DFT results

Formula & Symmetry & System & Method & Remark & Defect formation energy [eV] \\
\hline
Li2NiO6I & R3 & neutral Li-on-I antisite, 40-atom cell, from the pure elements & PBEsol & - & 2.4 \\
Ca2PdIn & P4/mmm & neutral Ca-on-Pd antisite, 32-atom cell, from the pure elements & r²SCAN+SOC & - & 2.1 \\
Y$_3$AlN & Cmcm & neutral V$_{\mathrm{Y}}$ center (15-fold site), 30-atom cell, from the pure elements & LDA & doubtful: it includes the strain energy of another functional's geometry & 3.2 \\
Zn$_5$Se$_2$Te$_3$ & Imm2 & neutral Te$_{\mathrm{Se}}$ center, 30-atom cell, from the pure elements & r²SCAN+SOC & doubtful: it includes the strain energy of another functional's geometry & 0.6 \\
HfTiAl$_4$ & F$\bar{4}$3m & neutral V$_{\mathrm{Ti}}$ center, 48-atom cell, from the pure elements & MACE-MPA-0 (machine-learned potential) & - & 2.5 \\
Sr$_2$Pd$_4$Ga$_3$Al & P$\bar{4}$m2 & neutral Pd$_{\mathrm{Ga}}$ center (4-fold site), 40-atom cell, from the pure elements & PBEsol & - & 0.5 \\
Rh$_2$AgGa$_2$ & P4/mbm & neutral V$_{\mathrm{Ag}}$ center, 30-atom cell, from the pure elements & MACE-MPA-0 (machine-learned potential) & - & 0.3 \\
Pt$_3$Ag$_2$ & P1 & neutral V$_{\mathrm{Pt}}$ center (site 2 of 6), 30-atom cell, Pt-rich & r²SCAN+SOC & doubtful: it includes the strain energy of another functional's geometry & 1.2 \\